DFT results

CuCd5 (Cmmm) was studied in WC (remark: doubtful: it includes the strain energy of another functional's geometry), where its ΔE relative to P4/mmm equals 22.53 meV atom⁻¹.